Calculations on GdInS2 (R-3m, No. 166) with DFT-PBEsol yield a total magnetic moment per atom of 1.75 μB/atom.
With DFT-PBEsol, we obtain for Ir3Co4Rh (P4mm) (at 4.5 GPa) a total magnetic moment per atom of 0.68 μB/atom.